formula; symmetry; system; method; remark; result
B1-phase GaN with Y occupying 50% of cation sites; -; stress-free, one quasi-random Ga24Y24N48 cell; DFT-PBEsol; not checked against measurements; cell length a 4.662 angstrom
10-cation-layer brookite TiO₂(100) slab in vacuum; -; indexed on a 9.2 × 5.4 × 5.1 Å cell, bare; r2SCAN+rVV10; not checked against measurements; "mean nearest-neighbor cation–anion distance in cation layer 1 from the surface (two-face average) 1.852 angstrom; mean nearest-neighbor cation–anion distance in cation layer 2 from the surface (two-face average) 1.941 angstrom; mean nearest-neighbor cation–anion distance in cation layer 3 from the surface (two-face average) 1.943 angstrom; mean nearest-neighbor cation–anion distance in cation layer 4 from the surface (two-face average) 1.943 angstrom; mean nearest-neighbor cation–anion distance in cation layer 5 from the surface (two-face average) 1.943 angstrom"
Si₃H₈* → SiH₃SiHSiH₃* + H* step on the Si-terminated RhSi(011) slab (MnP prototype, axes b < a < c); -; -; r2SCAN+rVV10//rev-vdW-DF2; "the same calculation in rev-vdW-DF2 missed its lab check; it probably has a faster way to split"; "forward barrier Ea,fwd, referenced to the adsorbed reactant 0.99 eV; apparent activation barrier, referenced to the gas-phase reactant -0.36 eV"
InP:Sn (F-43m, N_Sn = 6.1×10²⁰ cm⁻³, 3.12% of In sites); -; periodic array of neutral dopants, at the undoped r2SCAN+rVV10 lattice, no spin-orbit coupling; LAK on r2SCAN geometries; "not checked against measurements; its carriers are neither clearly free nor bound; the conduction band edge is ill-defined"; "energy shift upon doping of the lowest majority-spin level of the split conduction band minimum -0.179 eV; percentage spectral weight in the lowest-lying majority-spin level of the split conduction band bottom 79 %; shift ΔE of the second-lowest CBM-derived majority-spin level upon doping 0.315 eV; spectral weight of the second-lowest level into which the conduction band edge splits (majority spin) 19 %"
monoclinic ZrO2; P21/c; interstitial Mo; r2SCAN with HSE06 band edges; "a lower state may be missing; an unsure finite-size correction"; "0–0 transition energy for hole capture starting from charge state +2 2.76 eV; Franck-Condon shift dFC for capture of a hole by a center of charge +2 0.90 eV; avg. phonon energy (h⁺ capture at q = +2) 70 meV; classical hole capture barrier from the configuration coordinate diagram (initial charge +2) 0.95 eV; emission FWHM at 300 K for hole capture in charge state +2 0.63 eV"
RuAl(110)-supported Ir_4 cluster (bare support); -; unreacted with the surface; RPBE; "the same calculation in r2SCAN+rVV10 missed its lab check; a larger cell may hold a lower, longer shape"; energy of the heaped or upright form less the flat-lying form 1.14 eV
amorphous Al₂O₃ surface with an OH density of 7.2 nm⁻²; -; "tetrakis(dimethylamido)hafnium adsorbed on a full inhibitor layer of aniline (bound by aniline + OH* → C6H6N* + H2O; 4.5 per nm²), less one molecule per cell,, 1.11 nm² cell, gas at 10 Pa"; transition-state theory on r2SCAN+rVV10; "not checked against measurements; one patch of a glass that a learned potential made; the slab has a lower form; with estimated vibrations"; lg θeq for molecular adsorption at 250 °C, with no reactions considered -8.8
fluorinated (-111) facet of m-HfO₂ carrying 18.3 F per square nanometre; -; reaction Hf(NH2)2* + F* + NH3(g) → Hf(NH2)3* + HF(g) at a top Hf atom (originally bonded to already come out onto the surface, 6.3 Å from its site, and has 6 F), in a rebuilt form of the surface, 1.31 nm² cell; ωB97M-V//r2SCAN+rVV10; "not checked against measurements; the surface has many rebuilt forms, and lower ones may exist; the surface is metastable, as it has a lower form"; reaction energy of the ligand uptake step 0.62 eV
reaction chain-C6* → 2 CCC* on Co/Si-terminated CoSi(100); -; chain-C6: a chain of bare carbon atoms; harmonic transition-state theory on optB88-vdW//rev-vdW-DF2; "the same calculation in rev-vdW-DF2 missed its lab check on barriers; the barrier may be far too high, as the path may not begin at the reactant's lowest pose"; "log10 of the forward rate constant in s⁻¹ at 200 °C -7.3; log10 of the forward rate constant in s⁻¹ at 300 °C -3.9; log10 of the forward rate constant in s⁻¹ at 400 °C -1.5; log10 of the reverse rate coefficient in s⁻¹ per surface site at 300 °C, for unit coverages of the reacting species 1.0"
non-crystalline In–Ga–Zn oxide with [In]:[Ga]:[Zn] = 1:3:6; -; "O atom (neighbours Ga at 1.86 Å (which has 3 O), Zn at 2.01 Å (5 O), Zn at 2.05 Å (4 O), Zn at 2.20 Å (4 O); 1.71 Å from the defect) at an O vacancy holding one H (charge 0; as H on metal; the missing O was bonded to 1 Ga and 3 Zn; nearest metals Zn at 1.5 Å, Ga at 2.1 Å, Zn at 2.6 Å, Zn at 3.1 Å and Ga at 3.2 Å)"; LAK on r2SCAN geometries; "not checked against measurements; a learned potential made the glass; this form is never the stable one in HSE06"; "¹⁷O isotropic hfcc -37.0 MHz; smallest-magnitude ¹⁷O A-tensor principal component -21.2 MHz; ¹⁷O HFC tensor principal value of intermediate magnitude -21.6 MHz; largest-magnitude ¹⁷O A-tensor principal component -68.2 MHz"
gaseous AsH2(NCO); -; name: (isocyanato)arsine; binary-encounter-Bethe (BEB) theory on Hartree-Fock orbitals with an ωB97M-V threshold; not checked against measurements; "Maxwell-averaged electron ionisation rate coefficient ⟨σv⟩ at Te = 2 eV 1.7e-16 m³/s; Maxwell-averaged electron ionisation rate coefficient ⟨σv⟩ at Te = 3 eV 1.5e-15 m³/s; Maxwell-averaged electron ionisation rate coefficient ⟨σv⟩ at Te = 5 eV 9.9e-15 m³/s; Maxwell-averaged electron ionisation rate coefficient ⟨σv⟩ at Te = 10 eV 5.3e-14 m³/s"
the gas-phase ligand exchange Ir(acac)(CO)2 + Al(CH3)3 → Ir(CH3)(CO)2 + Al(acac)(CH3)2; -; acac: acetylacetonate; PW6B95-D3(BJ)//ωB97X-D3(BJ); not checked against measurements; enthalpic barrier at 298 K from infinitely separated reactants along the singlet reaction path -9.5 kJ mol⁻¹
a-In₂O₃; -; "In atom (bonded to 5 O; 3.83 Å from the defect) at an O vacancy (charge 0; the missing O was bonded to 3 In; nearest metals In at 1.7 Å, In at 2.0 Å, In at 2.6 Å, In at 3.8 Å and In at 3.8 Å)"; DFT-r2SCAN; "not checked against measurements; a learned potential made the glass; it may ionize in a larger cell; with the core hole its sign may differ"; "In 1s XPS binding energy shift (initial-state approximation) referenced to the mean of all In sites in the defect-free film 0.03 eV; change in the atom's initial-state In 1s binding energy on introducing the defect -0.07 eV"
homogeneous gas reaction in which RhCl₃ oxidatively adds H₂ to afford RhH₂Cl₃; -; -; ωB97M-V on a saddle from the learned potential OrbMol-v2; "not checked against measurements; DFT didn't confirm this saddle; a ground state's spin is unsure; a far lower saddle may exist"; electronic energy of the transition state for step 1 of 2 on the singlet pathway relative to the separated reactants -2.7 kJ mol⁻¹
(benzene)(1,3-cyclohexadiene)ruthenium adsorbed on bare θ-TaN(0001), ending in Ta; -; coverage 1.12 per nm², intact; r2SCAN+rVV10; "this method missed its lab check; the program warned about an electronic state; partly dissociated, with a bond stretched by over 18%; the surface is metastable, as it has a lower form"; electronic adsorption energy ΔE_ads, exothermic negative -5.63 eV
second transition state for H₃PO₄-assisted hydrolysis of the Si–O bond in the SiO₂ cluster model SiF₃-OSi(OH)₂F in aqueous solution; -; "3 further explicit waters, etchant at 1 mol/L, associative path; at this point: H transfer"; B3LYP-D4/C-PCM; -; "Si–O(leaving group) distance 1.651 angstrom; magnitude of the imaginary frequency ν‡ 527 cm⁻¹"
gas-phase dissociation AsH2(NHMe) → AsH2 + NHMe; -; -; CCSD(T)//ωB97X-D3(BJ); not checked against measurements; bond dissociation energy at 0 K 2.51 eV
Ni at the Cu(111)/TiN(111) coincidence interface with Ti-terminated TiN; -; one solute atom per 0.66 nm², matched at 4:3 surface cells, rotated by 30°, TiN strained by -2.4% and -2.4%; DFT-r2SCAN; "not checked against measurements; an idealized interface, with no sites tried inside the TiN; the conductor would break within itself first"; free-surface segregation energy of a substitutional solute in bulk copper, segregated to the TiN fracture surface (negative if bound) 0.25 eV
single W adatom on free-standing graphene with a divacancy whose reconstruction gives three five-membered and three seven-membered rings; -; -; HSE06+rVV10 on r2SCAN+rVV10 geometries; the same calculation in r2SCAN+rVV10 missed its lab check; "binding energy at the global-minimum site with respect to the free atom, positive if bound 3.02 eV; transition-state energy relative to the isolated atom, for passage through the sheet -0.35 eV; energy relative to an adatom on the pristine sheet at its deepest site -2.47 eV; energy of the penetration transition state referenced to the adatom on the pristine sheet 0.20 eV"
InGaZnO₄ (amorphous, low density, 5.53 g/cm³); -; "O atom (bonded to 2 In, 1 Ga and 1 Zn; 2.73 Å from the defect) at interstitial H (charge +1; as a hydroxyl; nearest metals Zn at 2.4 Å, Zn at 2.4 Å, Zn at 2.4 Å, Ga at 2.4 Å and In at 2.7 Å)"; LAK on r2SCAN geometries; "such values missed their lab check; a learned potential made the glass"; ¹⁷O quadrupolar coupling constant C_Q 2.44 MHz
a-InZnO (In:Zn = 1:2); -; "O atom (neighbours In at 2.07 Å (which has 5 O), In at 2.16 Å (6 O), In at 2.19 Å (5 O), In at 2.24 Å (5 O); 2.63 Å from the defect) at interstitial H (charge -1; as H on metal; nearest metals In at 1.9 Å, In at 1.9 Å, In at 3.1 Å, Zn at 3.1 Å and Zn at 3.2 Å)"; DFT-r2SCAN; "not checked against measurements; a learned potential made the glass; usually not the lowest form at this charge; without the cell's charged background, about 0.2 eV higher per unit of positive charge; with the core hole its sign may differ"; "O 1s XPS binding energy shift (initial-state approximation) referenced to the mean of all O sites in the defect-free film -0.08 eV; change in the atom's initial-state O 1s binding energy on introducing the defect -0.51 eV"
electron-attachment-induced fragmentation of vapor-phase NbF₃ into NbF₂⁻ and neutral F; -; -; PBE0-D3(BJ)//ωB97X-D3(BJ); "not checked against measurements; a ground state's spin is unsure"; 0 K thermochemical threshold energy 4.76 eV
α-cristobalite SiO₂(101) with a surface fluorine density of 4.9 nm⁻²; -; "etch step (*O)2SiF2 + FNO(g) → (*O)SiF3 + *ONO (FNO breaking the Si-O back bond; once the site has reacted with 1 HF), 1.63 nm² cell"; r2SCAN+rVV10; charges from the smooth valence density; combined Bader charge of the atoms originally in the gas phase, with the products still adsorbed -0.47 e
a-InZnO (In:Zn = 1:1); -; "O atom (bonded to 3 In and 1 Zn; 2.72 Å from the defect) at an O vacancy holding one H (charge +1; as H on metal; the missing O was bonded to 1 In and 3 Zn; nearest metals Zn at 1.7 Å, In at 2.2 Å, Zn at 2.4 Å, Zn at 2.5 Å and In at 3.3 Å)"; HSE06 on r2SCAN geometries; "such values missed their lab check; a learned potential made the glass"; ¹⁷O quadrupolar coupling constant C_Q -2.11 MHz